r²SCAN+D3(BJ)-ATM run on tetragonal TiBaO3 finished: ΔE (vs. Amm2 phase) = 1.26 meV per atom
HSE12s run on CoIr2W in No. 40 (remark: doubtful) finished: ΔE (vs. Amm2 phase) = 17.28 meV per atom
r²SCAN run on Hf2LaKO6 in No. 225 finished: ΔE (vs. Amm2 phase) = 90.77 meV per atom
rev-vdW-DF2 run on ordered SnS0.5Te0.5 in No. 166 finished: ΔE (vs. Amm2 phase) = -48.39 meV per atom
MS-B86bl run on Ni2CoTa in No. 139 (remark: doubtful: it includes the strain energy of another functional's geometry) finished: ΔE (vs. Amm2 phase) = 56.82 meV per atom
RPA@r²SCAN run on HgSnSeTe in P4/mmm finished: ΔE (vs. Amm2 phase) = -82.84 meV per atom
PBEsol+U run on KLaTi2O6 in Fm-3m finished: ΔE (vs. Amm2 phase) = 58.76 meV per atom